Computed values

- BN (F-43m): DFT (r2SCAN) highest phonon frequency ν_max 38.7 THz, slow S-wave velocity VS2 averaged over propagation directions 10.4 km/s, directionally averaged fast transverse sound velocity 11.3 km/s, directionally averaged longitudinal sound velocity 16.4 km/s
- ZnTe: PBEsol (partly with r2SCAN force constants) highest phonon frequency ν_max 6.10 THz, slow S-wave velocity VS2 averaged over propagation directions 1.94 km/s, directionally averaged fast transverse sound velocity 2.28 km/s, directionally averaged longitudinal sound velocity 3.83 km/s
- rutile SnO2 (P42/mnm): DFT (r2SCAN) highest phonon frequency ν_max 23.0 THz, slow S-wave velocity VS2 averaged over propagation directions 3.39 km/s, directionally averaged fast transverse sound velocity 4.44 km/s, directionally averaged longitudinal sound velocity 7.32 km/s
- monoclinic HfO2 (P21/c): DFT (r2SCAN) highest phonon frequency ν_max 24.4 THz, slow S-wave velocity VS2 averaged over propagation directions 2.95 km/s, directionally averaged fast transverse sound velocity 3.51 km/s, directionally averaged longitudinal sound velocity 6.10 km/s
- GaSb: HSE06 (partly with r2SCAN force constants) highest phonon frequency ν_max 7.18 THz, slow S-wave velocity VS2 averaged over propagation directions 2.40 km/s, directionally averaged fast transverse sound velocity 2.68 km/s, directionally averaged longitudinal sound velocity 4.34 km/s
- α-Ga2O3 (R-3c): DFT (r2SCAN) highest phonon frequency ν_max 21.3 THz, slow S-wave velocity VS2 averaged over propagation directions 3.88 km/s, directionally averaged fast transverse sound velocity 4.29 km/s, directionally averaged longitudinal sound velocity 7.74 km/s
- ZnSe: DFT (r2SCAN) highest phonon frequency ν_max 7.40 THz, slow S-wave velocity VS2 averaged over propagation directions 2.28 km/s, directionally averaged fast transverse sound velocity 2.74 km/s, directionally averaged longitudinal sound velocity 4.55 km/s
- cubic BP: DFT (r2SCAN) highest phonon frequency ν_max 24.7 THz, slow S-wave velocity VS2 averaged over propagation directions 7.23 km/s, directionally averaged fast transverse sound velocity 7.86 km/s, directionally averaged longitudinal sound velocity 11.7 km/s